{"formula": "TiRh₅Ga₄ (101)", "sg": "P4/mmm, tetragonal", "case": "11.5 Å film", "xc": "r2SCAN+D3(BJ)-ATM", "surface energy [J/m²]": 2.4}